Computed values

gaseous AlH3(NH3)⁺, doublet, cation of: amminetrihydridoaluminium by ωB97X-D3(BJ) => maximum H-Al-N angle 113 degrees